Simulation summary

r2SCAN+rVV10 run on non-crystalline 60.6ZrO2-21.2Nb2O5-18.2TiO2 (mol%) (remark: a learned potential made the glass) finished: average Nb Born effective charge Z* = 6.03 e, average O Born effective charge Z* = -2.57 e, average Ti Born effective charge Z* = 4.89 e, average Zr Born effective charge Z* = 5.49 e